DFT results

When Ca2 O6 Ta1 Zr1 in R3 is calculated with WC (remark: doubtful: it includes the strain energy of another functional's geometry), the ΔHf is -3.12 eV per atom. When As1 Nb1 Ni1 in P-62m is calculated with DFT (LDA), the ΔHf is -0.57 eV per atom. We ran DFT (r2SCAN) on BaIrRhO6 in P-31m and found that its ΔHf is -1.38 eV per atom. We ran SCAN+rVV10 on Cs2RuI6 in Fm-3m (remark: doubtful: it includes the strain energy of another functional's geometry) and found that its ΔHf is -1.09 eV per atom. When Au1 Bi1 Sn1 in P-43m is calculated with DFT-PBEsol, the ΔHf is -0.09 eV per atom. When Y1 Zr7 in Immm is calculated with DFT (r2SCAN), the ΔHf is 0.02 eV per atom. When Be1 Na1 P1 in P6_3/mmc is calculated with revTPSS, the ΔHf is -0.48 eV per atom. We ran rev-vdW-DF2 on ordered Zn0.5Hg0.5Te in P2_1/m and found that its ΔHf is -0.17 eV per atom. When Ge2 Hf1 Ru2 in I4/mmm is calculated with DFT (LDA) (remark: doubtful: it includes the strain energy of another functional's geometry), the ΔHf is -0.32 eV per atom. We ran OFR2 on Hf1 La2 Sn2 in Immm (remark: doubtful: it includes the strain energy of another functional's geometry) and found that its ΔHf is -0.60 eV per atom. We ran r2SCAN+D3(BJ) on Pt2 Sn1 Te10 V2 in Cm and found that its ΔHf is -0.37 eV per atom. We ran DFT-PBEsol on Cs1 H4 Pd1 Rb1 in I-4m2 and found that its ΔHf is -0.31 eV per atom.